First-principles data

At the transition-state theory on ωB97M-V//r²SCAN+rVV10 level, the reaction Si-H* + BuSH → Si-SBu* + H2 (BuSH = butanethiol) on α-cristobalite SiO2(101) (Si-H coverage 4.9 nm⁻²) (1.63 nm² cell, gas at 10 Pa) (remark: r2SCAN+rVV10 missed its lab check on sticking probabilities) shows an Arrhenius parameter Ea for the rate constant from the adsorbed state at 250 °C of 2.17 eV, a log10 of the surface reaction rate constant relative to the adsorbed state, k in s⁻¹, T = 250 °C of -9.2, a base-10 logarithm of the reverse rate coefficient in s⁻¹ at 250 °C of -16.2 and a log10 of the reaction probability per impingement at T = 250 °C of -22.4.

At the transition-state theory on r²SCAN+rVV10 level, the reaction Hf(NMe2)4 → C8H23HfN4* + H* (by C-H scission; Hf(NMe2)4 = tetrakis(dimethylamido)hafnium) at a full inhibitor layer of 3-hexyne (bound by hexyne → C6H9* + ½ H2; 3.2 per nm²), less one molecule per cell, on bare Ru(0001) surface (1.57 nm² cell, gas at 10 Pa) (remark: not checked against measurements; with estimated vibrations) shows an Arrhenius parameter Ea for the rate constant from the adsorbed state at 250 °C of 0.72 eV, a log10 of the forward prefactor in s⁻¹ at 250 °C, with the adsorbed state as the initial state of 8.6, a log10 of the surface reaction rate constant relative to the adsorbed state, k in s⁻¹, T = 250 °C of 1.7, a base-10 logarithm of the reverse rate coefficient in s⁻¹ at 250 °C of 7.2 and a log10 of the reaction probability per impingement at T = 250 °C of -11.8.

According to transition-state theory on optB88-vdW//r²SCAN+rVV10, the reaction O-H* + TiCl4 → O-TiCl3* + HCl on a-HfO2 with an OH site density of 6.7 sites/nm² (1.19 nm² cell, gas at 10 Pa) (remark: r2SCAN+rVV10 missed its lab check on sticking probabilities; includes a surface proton's move; one patch of a glass that a learned potential made; the adsorbed molecule has a nearly broken bond) has an Arrhenius parameter Ea for the rate constant from the adsorbed state at 250 °C of 0.65 eV and a log10 of the surface reaction rate constant relative to the adsorbed state, k in s⁻¹, T = 250 °C of 6.6.

According to transition-state theory on HSE06-D3(BJ)//r²SCAN+rVV10, the reaction N-H* + HfCl4 → N-HfCl3* + HCl at a full inhibitor layer of 1,2,4-triazole (bound by triazole + NH2* → C2H2N3* + NH3; 3.4 per nm²) on amorphous Si3N4 with 4.3 NH2 and 4.3 NH per nm² (1.16 nm² cell, gas at 10 Pa) (remark: not checked against measurements; its edge-sharing tetrahedra may be unusually reactive; one patch of a glass that a learned potential made; the slab has a lower form; with estimated vibrations) has an Arrhenius parameter Ea for the rate constant from the adsorbed state at 250 °C of 1.93 eV, a log10 of the surface reaction rate constant relative to the adsorbed state, k in s⁻¹, T = 250 °C of -5.5, a base-10 logarithm of the reverse rate coefficient in s⁻¹ at 250 °C of 7.6, an Arrhenius activation energy of the gaseous product's desorption step, 250 °C of 0.31 eV, a log10 of the desorption rate constant of the gaseous product in s⁻¹ at 250 °C of 12.8 and a log10 of the reaction probability per impingement at T = 250 °C of -8.2.

According to transition-state theory on optB88-vdW//r²SCAN+rVV10, the reaction Hf(OtBu)4 → C16H35HfO4* + H* (by C-H scission; Hf(OtBu)4 = tetrakis(tert-butoxo)hafnium) at a full inhibitor layer of aniline (bound by aniline → C6H6N* + ½ H2; 5.4 per nm²), less one molecule per cell, on bare Cu(111) (1.48 nm² cell, gas at 10 Pa) (remark: not checked against measurements; with estimated vibrations) has an Arrhenius parameter Ea for the rate constant from the adsorbed state at 250 °C of 3.07 eV, a log10 of the surface reaction rate constant relative to the adsorbed state, k in s⁻¹, T = 250 °C of -18.0, a base-10 logarithm of the reverse rate coefficient in s⁻¹ at 250 °C of 9.1 and a log10 of the reaction probability per impingement at T = 250 °C of -28.7.

According to transition-state theory on r²SCAN+rVV10, the reaction Ru(EtCp)2 → C14H17Ru* + H* (by C-H scission; Ru(EtCp)2 = bis(ethylcyclopentadienyl)ruthenium) at a full inhibitor layer of butanal (bound by butanal → C4H7O* + ½ H2; 5.9 per nm²), less one molecule per cell, on bare Mo(110) (1.54 nm² cell, gas at 10 Pa) (remark: not checked against measurements; with estimated vibrations) has an Arrhenius parameter Ea for the rate constant from the adsorbed state at 250 °C of 1.60 eV, a log10 of the forward prefactor in s⁻¹ at 250 °C, with the adsorbed state as the initial state of 12.9, a log10 of the surface reaction rate constant relative to the adsorbed state, k in s⁻¹, T = 250 °C of -2.5, a base-10 logarithm of the reverse rate coefficient in s⁻¹ at 250 °C of 5.4 and a log10 of the reaction probability per impingement at T = 250 °C of -15.1.

According to transition-state theory on r²SCAN+rVV10, the reaction InMe3 → InMe2* + Me* (InMe3 = trimethylindium) on clean TiN(100) surface (1.16 nm² cell, gas at 10 Pa) (remark: this method missed its lab check on sticking probabilities; a structure isn't fully relaxed) has an Arrhenius parameter Ea for the rate constant from the adsorbed state at 250 °C of 0.61 eV, a log10 of the forward prefactor in s⁻¹ at 250 °C, with the adsorbed state as the initial state of 13.0, a log10 of the surface reaction rate constant relative to the adsorbed state, k in s⁻¹, T = 250 °C of 7.1, a base-10 logarithm of the reverse rate coefficient in s⁻¹ at 250 °C of 9.1 and a log10 of the forward rate per site in s⁻¹ at 250 °C, ignoring the reverse reaction of 4.3.

At the transition-state theory on optB88-vdW//r²SCAN+rVV10 level, the reaction [C6H6N]* + Mo(cht)(CO)3 → [C6H6N]Mo(cht)(CO)2* + CO (Mo(cht)(CO)3 = tricarbonyl(cycloheptatriene)molybdenum) at a full inhibitor layer of aniline (bound by aniline + OH* → C6H6N* + H2O; 4.5 per nm²) on a-Al2O3 with an OH site density of 7.2 sites/nm² (1.11 nm² cell, gas at 10 Pa) (remark: not checked against measurements; from a constrained structure, not a true saddle; one patch of a glass that a learned potential made; the slab has a lower form; with estimated vibrations) shows an Arrhenius parameter Ea for the rate constant from the adsorbed state at 250 °C of 5.81 eV, a log10 of the surface reaction rate constant relative to the adsorbed state, k in s⁻¹, T = 250 °C of -44.2 and a log10 of the reaction probability per impingement at T = 250 °C of -56.1.

According to transition-state theory on rev-vdW-DF2//r²SCAN+rVV10, the reaction Hf(NMe2)4 → C8H23HfN4* + H* (by C-H scission; Hf(NMe2)4 = tetrakis(dimethylamido)hafnium) at a full inhibitor layer of pyridine (bound by pyridine → C5H4N* + ½ H2; 4.7 per nm²), less one molecule per cell, on bare W(110) surface (1.48 nm² cell, gas at 10 Pa) (remark: not checked against measurements; the inhibitors move aside, over an unknown barrier; with estimated vibrations) has an Arrhenius parameter Ea for the rate constant from the adsorbed state at 250 °C of 1.29 eV, a log10 of the surface reaction rate constant relative to the adsorbed state, k in s⁻¹, T = 250 °C of -3.9, a base-10 logarithm of the reverse rate coefficient in s⁻¹ at 250 °C of 10.3 and a log10 of the reaction probability per impingement at T = 250 °C of -15.3.

According to transition-state theory on r²SCAN+rVV10, the reaction O-H* + Ru(tmm)(CO)3 → O-Ru(CO)3(tmm·H)* (Ru(tmm)(CO)3 = tricarbonyl(trimethylenemethane)ruthenium) on a-Ta2O5 with an OH site density of 4.7 sites/nm² (1.27 nm² cell, gas at 10 Pa) (remark: this method missed its lab check on sticking probabilities; a lower path may exist; one patch of a glass that a learned potential made; the slab has a lower form) has an Arrhenius parameter Ea for the rate constant from the adsorbed state at 250 °C of 1.10 eV, a log10 of the forward prefactor in s⁻¹ at 250 °C, with the adsorbed state as the initial state of 12.9, a log10 of the surface reaction rate constant relative to the adsorbed state, k in s⁻¹, T = 250 °C of 2.3, a base-10 logarithm of the reverse rate coefficient in s⁻¹ at 250 °C of 3.5 and a log10 of the forward rate per site in s⁻¹ at 250 °C, ignoring the reverse reaction of -2.8.

According to transition-state theory on HSE06-D3(BJ)//r²SCAN+rVV10, the reaction O-H* + Zr(NMe2)4 → O-Zr(NMe2)3* + HNMe2 (Zr(NMe2)4 = tetrakis(dimethylamido)zirconium) at a full inhibitor layer of (dimethylamino)trimethylsilane (bound by SiMe3(NMe2) + H* → SiC3H9* + C2H7N; 3.0 per nm²), less one molecule per cell, on hydroxylated monoclinic ZrO2(-111), with 4.5 bridging OH per nm² (1.33 nm² cell, gas at 10 Pa) (remark: not checked against measurements; a higher saddle may lie on the way; an unconfirmed saddle; with estimated vibrations) has an Arrhenius parameter Ea for the rate constant from the adsorbed state at 250 °C of 0.49 eV, a log10 of the surface reaction rate constant relative to the adsorbed state, k in s⁻¹, T = 250 °C of 8.4, a base-10 logarithm of the reverse rate coefficient in s⁻¹ at 250 °C of 4.5 and a log10 of the reaction probability per impingement at T = 250 °C of -2.7.